Ni2YSi2 (I4/mmm), pressurized to 6 GPa
functional: PW91
density of states within about 0.2 eV of the Fermi level: 0.611 states/eV per atom